Simulation summary

Q: What does DFT (r2SCAN) give for VMo2O6 (P42/mnm, no. 136)?
A: The D_calc is 5.89 g/cm^3, the energy relative to competing phases is 29 meV/atom, the E_coh per atom is 5.93 eV atom⁻¹ and the electronic DOS g(E_F) is 0.31 per eV per atom.

Q: What does r2SCAN, quasi-harmonic to first order give for BaSr2MgSi2O8 (P-3m1)?
A: The r2SCAN-calculated average linear thermal expansivity at T = 300 K is 12.5 ppm/°C, the r²SCAN mean coefficient of linear thermal expansion (CLTE) between 300 and 1000 K is 13.8 ppm/°C, the Grüneisen γ (300 K, r²SCAN) is 1.73 and the (∂P/∂T)_V at 300 K (r2SCAN) is 3.99 MPa/K.